Computed values

Compound & Space group & Case & Theory & Remark & Result \\
\hline
Ba2ZrNbO6 & P4/mmm & - & GGA-PBE & doubtful: it includes the strain energy of another functional's geometry & heat of formation -3.0 eV per atom \\
orthorhombic Fe-Co compound Fe₄Co & Fmmm, no. 69 & +2% uniaxial strain along [010], other dimensions held & GGA-PBE & - & density of states within about 0.2 eV of the Fermi energy 0.774 states/eV per atom; spin polarisation of the electronic states near the Fermi level -5.83 %; largest atomic spin magnetic moment 2.542 μB; E(ε) − E(0) 3.561 meV atom⁻¹; uniaxial normal stress (compression negative) 5.378 GPa \\
rhombohedral AsSb₃Se₃Te₃ & R3m, no. 160 & - & optB88-vdW & - & calculated band gap 0.2 eV \\
monoclinic Ge₃O₈Ti & C2/m, no. 12 & on the lattice of Ge3SiO8 & r²SCAN & - & calculated band gap 2.5 eV \\